Task: estimate the HSE06 hybrid DFT result for Y2IrSi2 (010) (space group C2/m, #12) (6.3 Å thick film).
Answer: calculated energy band gap 0.0 eV

Task: estimate the r2SCAN meta-GGA result for Au2Al (110) (space group Fm-3m, #225) (17.0 Å thick film).
Answer: average nearest-neighbor distance ⟨dNN⟩ 2.593 Å, distance between the top and bottom atomic planes of the slab 14.87 Å and shortest interatomic distance d_min 2.561 Å

Q: What does r²SCAN+D3(BJ) give for Pt3S3Te2Se (space group Cm, #8)?
A: The ΔHf is -0.4 eV atom⁻¹.

Task: estimate the DFT (PBEsol) result for YScRuAg (space group P4mm).
Answer: atomic volume 19 A^3/atom

Task: estimate the optPBE-vdW result for a neutral missing lanthanum atom (v_La) in LaScFe2O6 (space group R3, #146) (40-atom supercell) (remark: doubtful: the moment doesn't fit the electron count, so bands are partly filled on this k-mesh).
Answer: net magnetic moment of the simulation cell (spin only) 28.44 μB and highest spin moment of any atom 3.534 μB

Task: estimate the HSE12s result for V5As3 (space group C2/c, #15).
Answer: electronic DOS in a window of about ±0.4 eV centered on the Fermi energy 0.430 states/eV per atom

Q: What does HSE06 hybrid DFT give for a neutral missing nickel atom (Va_Ni) in V2Ir9Ni (space group P4/mmm, #123) (48-atom supercell)?
A: The electronic DOS in a window of about ±0.4 eV centered on the Fermi energy is 0.590 states/eV per atom.

Q: What does MACE-MPA-0 (machine-learned potential) give for a neutral nickel antisite on the cobalt site (Ni_Co) in CoPdNi2 (space group Cm, #8) (36-atom supercell, referenced to the pure elements)?
A: The formation energy E_f is 0.1 eV.

Q: What does HISS give for HfTa5W6 (001) (space group Immm, #71) (20.5 Å thick film) (remark: doubtful: it includes the strain energy of another functional's geometry)?
A: The surface energy γ is 3.4 J/m².

Task: estimate the DD-PBE0 result for ZnPbF6 (space group R-3, #148).
Answer: calculated HOMO-LUMO energy gap ΔEHL 6.140 eV

Task: estimate the r²SCAN+D3(BJ)-ATM result for a gallium dopant on a tin site (Ga_Sn) in Cu2HgSnSSe3 (space group Cm, #8) (1-in-4 replacement).
Answer: calculated HOMO-LUMO energy gap ΔEHL 0.000 eV

Q: What does DFT-LDA give for CaTi2Ga4 (space group I4/mmm, #139)?
A: The electronic DOS in a window of about ±0.4 eV centered on the Fermi energy is 0.781 states/eV per atom.

Q: What does r2SCAN meta-GGA give for a neutral missing strontium atom (v_Sr) in SrAu2AgZn2 (space group P-3m1, #164) (36-atom supercell, referenced to the pure elements) (remark: doubtful)?
A: The formation energy E_f is 3.5 eV.

Q: What does HSE06 hybrid DFT give for Al substituting for Zn in MnZnGa2 (space group P4/mmm) (1 in 8)?
A: The electronic DOS in a window of about ±0.4 eV centered on the Fermi energy is 0.212 states/eV per atom, the net magnetic moment of the simulation cell (spin only) is 0.000 μB and the highest spin moment of any atom is 4.149 μB.

Q: What does HSE06 hybrid DFT give for CaMg4Ge3 (space group P4/mmm)?
A: The electronic DOS in a window of about ±0.4 eV centered on the Fermi energy is 0.134 states/eV per atom.

Task: estimate the SCAN+rVV10 result for a sulfur dopant on an oxygen site (S_O) in AgNCO (space group P2_1/m, #11) (1-in-8 replacement) (remark: doubtful: it includes the strain energy of another functional's geometry).
Answer: substitution energy E_sub 0.7 eV

Task: estimate the r2SCAN meta-GGA result for V4NiPd2 (space group Cmmm, #65).
Answer: atomic volume 14 A^3/atom

Task: estimate the r2SCAN meta-GGA result for AgCuAl2Se4 (space group Amm2, #38).
Answer: Debye characteristic temperature from elastic data 248.5 K

Q: What does r²SCAN+rVV10 give for Au substituting for Pd (next to 2 In and 10 Pd) in Pd5In (space group R32) (1 in 20)?
A: The substitution energy E_sub is -0.1 eV.

Task: estimate the optB88-vdW result for the (11-20) surface of KN3 (space group R-3m) (4.1 Å film).
Answer: surface energy γ 0.3 J/m²

Task: estimate the r²SCAN+SOC result for Ti3Ir2Ge3 (10-10) (space group P-62m, #189) (6.1 Å thick film).
Answer: electronic DOS in a window of about ±0.2 eV centered on the Fermi energy 0.759 states/eV per atom

Q: What does HSE06 hybrid DFT give for RbKCdO2 (space group I4mm, #107)?
A: The lattice parameter a is 4.054 Å, the c-axis lattice parameter is 14.39 Å, the volumetric mass density is 3.778 g/cm³, the average nearest-neighbor distance ⟨dNN⟩ is 2.282 Å and the shortest interatomic distance d_min is 1.967 Å.

Task: estimate the rVV10 result for a neutral O interstitial in FeOBr (space group P2/c) (24-atom cell).
Answer: net magnetic moment of the simulation cell (spin only) 0.000 μB and highest spin moment of any atom 3.498 μB

Task: estimate the r²SCAN+rVV10 result for a calcium dopant on a magnesium site (Ca_Mg) (next to 3 Ni and 5 Rh) in Mg4Rh3Ni (space group R-3m, #166) (1-in-16 replacement).
Answer: electronic DOS in a window of about ±0.4 eV centered on the Fermi energy 0.510 states/eV per atom